gaseous Hf(NMe2)3(OH), name: tris(dimethylamido)(hydroxo)hafnium
functional: ωB97X-D3(BJ)
distance from the hafnium centre to a ligand nitrogen atom: 2.040 Å
d(Hf–O): 1.957 Å
N–Hf–N interatomic angle: 107 deg
N–Hf–O angle: 112 deg

gas-phase oxidative addition Rh(C2H4)(acac) + SiH2Cl2 → RhH(SiHCl2)(C2H4)(acac), acac: acetylacetonate
functional: collision theory for hard spheres 5 Å across
remark: not checked against measurements; no saddle was found, and the real rate may be far lower; may be far slower at low pressure
decadic logarithm of an upper limit on the reaction rate constant in cm³ per molecule per second at 100 °C in the high-pressure limit: -9.6
decadic logarithm of an upper limit on the reaction rate constant in cm³ per molecule per second at 200 °C in the high-pressure limit: -9.5
decadic logarithm of an upper limit on the reaction rate constant in cm³ per molecule per second at 300 °C in the high-pressure limit: -9.5
decadic logarithm of an upper limit on the reaction rate constant in cm³ per molecule per second at 400 °C in the high-pressure limit: -9.5

WC (tungsten carbide) [P-6m2], isolated [10-10] nanowire with a diameter of 0.83 nm, made, 26 atoms per repeat, as W13C13, 300 K, current along the wire
functional: r2SCAN
remark: not checked against measurements; magnetic here, unlike the bulk, perhaps spuriously; another spin state competes; the k-mesh may miscount a channel
ballistic conductance G_b: 2.27 G₀
ballistic conductance per unit area: 0.327 ×10¹⁵ S/m²
per-area ballistic conductance ratio (G/A)/(G/A)_bulk: 1.24
CRTA conductivity divided by the bulk value at identical τ: 0.594
G↑/(G↑ + G↓) in the ballistic limit (↑ = majority spin): 51 %

Al3Ni2 [P-3m1], migration of a lattice Ni atom into a neighboring V_Ni site, 4.01 Å jump with fractional vector 1, 1, 0
functional: r2SCAN
remark: not checked against measurements; the jump passes through an intermediate minimum
saddle-point energy relative to the initial state: 2.91 eV

CH3CHNCH3_ad → CH3CNCH3_ad + H_ad on RhSi(011) (MnP-type, Si-terminated, axes b < a < c)
functional: RPBE//rev-vdW-DF2
remark: not checked against measurements
surface reaction energy ΔE, each adsorbate in its own cell: 0.10 eV

WSi2 [I4/mmm], free-standing 0.46 nm diameter [100] nanowire, 4 atoms per repeat, as W2Si2
functional: RPBE on rescaled r2SCAN geometries
remark: the relaxation wasn't fully converged; functionals differ widely on its moments
density of states at the Fermi level: 0.727 states/(eV atom)

B20 CoSi [P213], Ag on Co's site
functional: r2SCAN
remark: not checked against measurements
defect relaxation volume: 8.9 Å3
biaxial strain coefficient of the formation energy, (001) plane, tensile strain positive: -169 meV/%
dE_f/dε (uniaxial stress ∥ [100], tensile ε > 0): -61 meV/%

free-standing (100) slab of polar orthorhombic (Pca21) ZrO2 with 6 cation layers, polar axis c, 2×1 cell, bare
functional: one-shot HSE06 on r2SCAN+rVV10 orbitals and geometries
remark: not checked against measurements; the k-mesh can miss a band edge
ionization energy averaged over both surfaces: 8.34 eV
E_vac − E_CBM averaged over both faces: 3.12 eV
calculated E_gap (counting any surface states): 5.22 eV

amorphous indium gallium oxide with an atomic In:Ga ratio of 1:1, O atom (bonded to 4 In; 3.26 Å from the defect) at interstitial H (charge +1; as a hydroxyl; nearest metals Ga at 2.4 Å, In at 2.7 Å, Ga at 2.8 Å, In at 2.9 Å and In at 3.1 Å)
functional: LAK on r2SCAN geometries
remark: such values missed their lab check; a learned potential made the glass; includes a lasting rearrangement of the glass
¹⁷O quadrupolar coupling constant C_Q: 1.41 MHz

RhAl [Pm-3m], Rh on Al's site
functional: r2SCAN + dilute-defect thermodynamics
remark: not checked against measurements
effective defect formation energy in the stoichiometric compound at low temperature: 2.56 eV

clean Co(0001), reaction HfCl4 → HfCl3* + Cl* (dissociative adsorption), 0.84 nm² cell
functional: r2SCAN+rVV10
transition-state interatomic distance of the Hf–Cl bond broken in the reaction: 2.62 Å
lower limit of the transition-state imaginary frequency: 38 cm⁻¹

free-standing GeO2 in the rutile structure (P42/mnm, (101) slab, thickness = 6 cation layers), at -2% biaxial strain, bare
functional: one-shot HSE06 on r2SCAN+rVV10 orbitals and geometries
remark: not checked against measurements; the k-mesh can miss a band edge
ionization energy averaged over both surfaces: 8.83 eV
E_vac − E_CBM averaged over both faces: 5.56 eV
calculated E_gap (counting any surface states): 3.28 eV

bare Pt(111), reaction MoCl5 → MoCl4* + Cl* at a full inhibitor layer of acetic acid (bound by AcOH → C2H3O2* + ½ H2; 7.2 per nm²), 1.67 nm² cell
functional: r2SCAN+rVV10
remark: not checked against measurements; a surface atom is drawn up, over an unknown barrier; an inhibitor lifts off the surface, over an unknown barrier; an unconfirmed saddle; includes a rearrangement of the surface; the adsorbed precursor is ionized, so this holds only at about one per cell; the inhibitors move aside, over an unknown barrier
activation energy from the adsorbed state: 2.25 eV

Hdmap adsorbed on Al/Ni-terminated NiAl(110), Hdmap: 1-dimethylamino-2-propanol
functional: detailed balance with unit sticking on r2SCAN+rVV10//rev-vdW-DF2
remark: the same calculation in rev-vdW-DF2 missed its lab check on binding energies
log₁₀ of the desorption rate coefficient in s⁻¹ at 200 °C: 5.3
log₁₀ of the desorption rate coefficient in s⁻¹ at 300 °C: 7.4
log₁₀ of the desorption rate coefficient in s⁻¹ at 400 °C: 8.8

Hg2Sr [Imma], r2SCAN structure, axes a < b < c
functional: PBEsol + Boltzmann transport with a constant mean free path
remark: the same calculation in r2SCAN missed its lab check; a component's sign depends on the scattering that is assumed
ordinary Hall effect (OHE) coefficient in a weak a-axis magnetic field at 295 K (negative for electrons): -1.96 ×10⁻¹⁰ m³/C
ordinary R_H at 295 K (H ∥ b, low-field limit, negative if electron-like): 7.20 ×10⁻¹⁰ m³/C
ordinary Hall coefficient R_0 in the low-field limit (T = 295 K, H ∥ c, negative for electrons): -2.38 ×10⁻¹⁰ m³/C
ordinary Hall coefficient R_0 in the weak-field limit at 295 K, averaged over directions (negative for electron-like carriers): 0.954 ×10⁻¹⁰ m³/C

SiBr3CH3 adsorbed on Si-terminated C54-TiSi2(111)
functional: detailed balance with unit sticking on rev-vdW-DF2
remark: this method missed its lab check on binding energies
log₁₀ of the desorption rate coefficient in s⁻¹ at 200 °C: 12.5
log₁₀ of the desorption rate coefficient in s⁻¹ at 300 °C: 13.2
log₁₀ of the desorption rate coefficient in s⁻¹ at 400 °C: 13.6